First-principles data

Q: What does MS-B86bl give for trigonal Pd2ZrP2 in P-3m1?
A: The DOS near E_F (about ±0.2 eV) is 0.618 states/eV per atom.